formula & space group & method & computed widest gap in the density of states around E$_F$ [eV] & computed E$_{LUMO}$ − E$_{HOMO}$ [eV] & measured \\
\hline
Zn2SeTe & Cm & r2SCAN+D3(BJ)-ATM & 1.491 & 1.491 & ZnSe0.5Te0.5 (alloy, F-43m): band gap = 2.12 eV \\